Sr2FeSnO6 (P4/mmm) was studied in r2SCAN+U, where its Sr 4d partial density of states at the Fermi level per eV per Sr atom equals 0.002, its Fe 3d partial density of states at the Fermi level per eV per Fe atom equals 0.27, its Sn 5s partial density of states at the Fermi level per eV per Sn atom equals 0.009, its Sn 5p partial density of states at the Fermi level per eV per Sn atom equals 0.026 and its O 2p partial density of states at the Fermi level per eV per O atom equals 0.17.

Within r2SCAN+U, Tl3Pu2Br8 (C2/m) is found to have a free-carrier plasma frequency of 0.40 eV, an rms Fermi velocity ⟨v_F²⟩^(1/2) of 0.81 ×10⁵ m/s, a resistivity–mean free path product (ρλ) of 261 ×10⁻¹⁶ Ω m², a smallest intraband plasma frequency of 0.02 eV, a largest intraband plasma frequency of 0.69 eV and an electrical resistivity times electron mean free path (ρ·λ) for transport along the best axis of 89.4 ×10⁻¹⁶ Ω m².